[HSE06] HfO2 (space group Pca21), N on O's site next to N on O's site, charge +1, spin 1/2, on the O site with 3 Hf at a mean 2.10 Å and the O site with 3 Hf at a mean 2.10 Å, about C1 symmetry, nucleus: O with 4 Hf at 2.14 to 2.25 Å, 3.0 Å from the atom with the most spin (remark: the electron may be partly the host's own): isotropic ¹⁷O HFCC = -4.11 MHz, anisotropic part b of the ¹⁷O hyperfine interaction (A∥ = a_iso + 2b) = -1.25 MHz, ¹⁷O quadrupolar coupling constant C_Q = -1.19 MHz, η = 0.45, Voronoi spin population of the atom = 0.008 electrons, s-orbital spin population in the atom's PAW sphere = 0.001 electrons